DFT results

## TS of the protolysis WH2(O)F2(g) + H2(g) → WH3(O)F(g) + HF(g), via the spin-singlet route
ωB97X-V results
d(H–F) of the forming bond: 1.17 Å
MBO(H···F) for the bond being formed: 0.42